First-principles data

Task: estimate the r²SCAN result for TaCu₂KSe₄ [No. 40].
Answer: compression modulus 22 GPa

Task: estimate the r²SCAN result for VScB₄ [No. 191].
Answer: compression modulus 240 GPa